{"formula": "Mg3FeCr8O16", "sg": "P1", "xc": "r²SCAN+U", "average Mg Bader charge [e]": 1.75, "average Fe Bader charge [e]": 1.45, "average Cr Bader charge [e]": 1.85, "average O Bader charge [e]": -1.34}